Computed values

formula  symmetry  case  method  remark  result
In6Au5CuCo3  Cm, #8  dopants close together  HISS  doubtful: it includes the strain energy of another functional's geometry  pairwise interaction energy ΔE_int (positive = repulsive) -0.660 eV
Ga4PtRu3  R-3m, #166  -  DFT (r2SCAN)  -  lattice parameter a 4.256 angstrom; lattice parameter c 20.93 angstrom
ordered La2CoSi1.5Ge0.5  Cm, #8  -  DFT (PBEsol)  -  formation energy from the elements -0.64 eV atom⁻¹
TaO2F (tantalum dioxyfluoride)  Imma, #74  -  DFT (PBEsol)  -  volume 15.2 Å³/atom
GaRhRuTa  I-4m2, #119  -  hybrid DFT (HSE06)  -  computed E_gap 0.00 eV
Sn3Ir4MgSr2  P-4m2, #115  -  MACE-MPA-0 (machine-learned potential)  -  Hill-averaged shear modulus G_H 27.34 GPa; Young's modulus E in the Hill approximation 74.68 GPa; C11 125.2 GPa; C12 56.72 GPa; C13 87.58 GPa; C33 136.7 GPa
ordered La4AlSbSe0.5S1.5  C2/m, #12  -  MACE-MPA-0 (machine-learned potential)  -  bulk modulus B 56 GPa
Cd4HgS3Se2  Imm2  (010) surface, 10.5 Å film  Stillinger-Weber (force field)  -  surface energy γ 0.81 J m-2
Co2Mn (001) surface  Cmcm, #63  slab thickness = 7.8 Å  DFT (PBEsol)  doubtful  mean NN distance 2.373 angstrom; slab thickness d between the centres of the outermost atoms 5.838 angstrom; shortest interatomic distance d_min 2.349 angstrom
ordered Rb2S0.5Te0.5  R-3m, #166  -  DFT (PBEsol)  -  volume 43.5 Å³/atom
Cu4Ni4Pd (001) surface  I4/mmm, #139  slab thickness = 7.1 Å  r2SCAN+rVV10  doubtful: it includes the strain energy of another functional's geometry  surface energy γ 2.31 J m-2
ordered Pb2CdTe0.5S0.5Se2  C2, #5  -  WC  doubtful: the gap is so narrow that the bands may be inverted  harmonic mean of the directional hole effective masses 0.227 m0
Cu3La2Si (10-10) surface  P6_3/mmc, #194  slab thickness = 4.8 Å  r2SCAN+rVV10  -  DOS within ~0.2 eV of E_F 0.802 states/eV per atom
Hf2ZrRhAu2Al3  Amm2  (010) surface, 5.8 Å film  r2SCAN+SOC  doubtful: it includes the strain energy of another functional's geometry  surface energy γ 2.13 J m-2
Hf2N (dihafnium nitride)  Pnnm, #58  -  DFT (PBEsol)  -  DOS within ~0.2 eV of E_F 0.431 states/eV per atom
Zn2CdSTe2  C222, #21  neutral Cu at an interstitial site, 24-atom host supercell  DFT (PBEsol)  -  DOS within ~0.4 eV of E_F 0.174 states/eV per atom
ZnGa2O4 (zinc gallate)  Imma, #74  -  DFT (LDA)  -  computed largest spacing between adjacent energy levels near the Fermi level 1.470 eV; computed HOMO-LUMO gap 1.470 eV
Al2Rh2Ca (100) surface  P4/mbm, #127  slab thickness = 3.7 Å  DFT (PBEsol)  -  surface energy γ 2.02 J m-2
CuGeO3 (copper germanate)  -  neutral missing Ge atom in a sheet, 30-atom host supercell  DFT (PBEsol)  not the ground state; doubtful  IP 6.51 eV
Mg2Si (magnesium silicide)  P4/nmm, #129  neutral O at an interstitial site, 24-atom supercell, Mg-rich conditions  MACE-MPA-0 (machine-learned potential)  -  E_f -3.95 eV
TlNbOF4  C2  (100) surface, 9.3 Å film  hybrid DFT (HSE06)  doubtful: it includes the strain energy of another functional's geometry  surface energy γ 0.09 J m-2
Mn3Cd2O8 (110) surface  C2/m, #12  slab thickness = 15.1 Å  hybrid DFT (HSE06)  not the ground state  electron affinity χ 4.26 eV
Zn5Ag2Ru  Fmmm, #69  neutral missing Ru atom, 32-atom cell, chemical potentials of the pure elements  hybrid DFT (HSE06)  doubtful: it includes the strain energy of another functional's geometry  E_f 0.93 eV
Cs3RbCd2Pb2  Pm  -  PET-OMat-S (machine-learned potential)  -  volume 49.2 Å³/atom
NbCoTe2  Cmce  -  HSE06+D3(BJ)  doubtful: it includes the strain energy of another functional's geometry  formation energy from the elements -0.29 eV atom⁻¹
Ga2Y4N  -  (001) thin film, thickness: approx. 15 Å, indexing: ordered cell  DFT (PBEsol)  -  lattice parameter a 4.613 angstrom; mean NN distance 2.547 angstrom; thickness between the outermost atoms 12.16 angstrom
CuAuPdY3Mg3  P3, #143  neutral Au interstitial, 27-atom cell, chemical potentials of the pure elements  DFT (PBEsol)  -  E_f 0.07 eV
TaNbSi  Fmmm  (110) surface, 8.8 Å film  hybrid DFT (HSE06)  -  work function Φ 3.92 eV
CoAu8  I4/mmm  (100) surface, 13.0 Å film  DFT (PBEsol)  not the ground state; doubtful  DOS within ~0.2 eV of E_F 0.742 states/eV per atom; DOS spin polarization near E_F -63.61 %
Mo3TaGe4Si4  Pm, #6  Al replacing Si (next to 3 Ge, 3 Mo, 2 Si and 2 Ta), site fraction 1/8  hybrid DFT (HSE06)  -  substitution energy 0.71 eV
Ir2MoTi3  Cmmm, #65  -  PET-MAD-S 1.6 (machine-learned potential)  -  lowest ω_opt(Γ) (< 0 if imaginary) 104.3 cm-1
AgAuTi4  P4/mmm, #123  neutral Ti-on-Au antisite, 24-atom cell, chemical potentials of the pure elements  r2SCAN-L  doubtful: it includes the strain energy of another functional's geometry  E_f 1.32 eV